Simulation summary

Calculations on the (10-10) surface of Ca2Au6Sb (space group P-3m1) (22.0 Å film) with r2SCAN+rVV10 (remark: doubtful: it includes the strain energy of another functional's geometry) yield a specific surface energy of 1.07 J/m2.
Calculations on a (101̄0) slab of GaCu₂Ni₃ (space group P3̄m1, No. 164) (10.3 Å film) with HSE12s (remark: doubtful: it includes the strain energy of another functional's geometry) yield a specific surface energy of 1.86 J/m2.